Simulation summary

When WMoSe2S2 (P-6m2) is calculated with r²SCAN (remark: doubtful: it includes the strain energy of another functional's geometry), the enthalpy of formation is -0.78 eV/atom.

When PtPdGeSi (Pmc2_1) ([001] axis strained uniaxially by +1.6%) is calculated with r²SCAN, the maximum distance from Pt to its first-shell neighbors is 2.956 Å and the mean ε_trans is -0.519 %.

We ran PET-OMAD-S (machine-learned potential) on an isolated sheet of MoSSe (+4.8% equibiaxial in-plane strain) and found that its min. optical phonon freq. at Γ (imag. as negative) is 114.7 cm^-1.

When Fe2Co2N (P4/mmm) (-1.6% biaxial strain in the (001) plane) is calculated with GGA-PBE, the calculated energy band gap is 0.00 eV.

When a sheet of TiMo2Se6 is calculated with GGA-PBEsol, the mean density of states in a window of roughly ±0.2 eV centred on E_F is 0.297 states/eV per atom.

We ran GGA-PBEsol on α-LiBO2 ((001) biaxial strain, ε = -1.5%) (remark: doubtful) and found that its hole effective mass (harmonic mean over directions) is 2.006 m_0.

We ran r2SCAN+D3(BJ) on romarchite (SnO) ((001) biaxial strain, ε = +1%) and found that its ε_⊥ (normal to the (001) plane) is -0.729 %.

We ran GGA-PBEsol on ZrMoN2 (P4/mmm) and found that its θ_D^el is 590.9 K.

We ran MACE-MPA-0 (machine-learned potential) on an isolated sheet of CdI2 (remark: without LO-TO splitting) and found that its ω_max(Γ) is 133 cm^-1.

We ran GGA-PBE on FeMnPtNi (Pmmm) ((001) biaxial strain, ε = +2%) and found that its net spin moment is 0.00 μ_B/atom.

We ran SCAN on an isolated sheet of ordered Hf0.5Zr0.5S2 and found that its calculated lowest direct bandgap is 1.457 eV.

We ran SevenNet-l3i5 (machine-learned potential) on CoGe (F-43m) and found that its volume is 17.5 Å³ per atom.

We ran GGA-PBEsol on ordered Ge0.1Si0.9 (I-4) and found that its hole effective mass (harmonic mean over directions) is 0.208 m_0.

When GaB3N2P2 (P3m1) is calculated with PBE+D3(BJ), the volume is 11.4 Å³ per atom.

We ran LDA on InAlGaAs3 (Cm) and found that its effective mass of electrons is 0.04 m_0.

We ran BLYP on wurtzite AlP and found that its volume is 21.5 Å³ per atom.